crystal, symmetry, system, functional, result
KAu3(CN)4, R-3m, -, GGA-PBEsol, magnetic moment per atom 0.00 μB per atom
Cs2AgCuO2, Amm2, -, r²SCAN, mass per unit volume 4.64 g cm⁻³; energy above the convex hull of competing phases 20 meV atom⁻¹; cohesive energy Ec 3.26 eV/atom
Cu3ICl2, I-4m2, -, r2SCAN+rVV10, magnetic moment per atom 0.00 μB per atom
RbKTe2, P-6m2, -, r²SCAN, mean atomic volume 45.8 Å³/atom
CuAuF5, C2/c, -, GGA-PBE, mass per unit volume 5.48 g cm⁻³; cohesive energy Ec 3.02 eV/atom
Ca6NiZnSn, Immm, -, r²SCAN, enthalpy of formation -0.29 eV/atom
RbNiO2, Cmcm, -, r2SCAN+rVV10, mass per unit volume 3.89 g cm⁻³; cohesive energy Ec 4.19 eV/atom
(S4)(PF6)2, C2/m, compare: mixture, LDA, calculated Eg (LDA) 2.26 eV